La2Ni2Al (Immm)
functional: HSE
density of states within about 0.2 eV of the Fermi level: 0.540 states/eV per atom

TaTiSiC3 (P3m1)
functional: r²SCAN
density of states within about 0.2 eV of the Fermi level: 0.334 states/eV per atom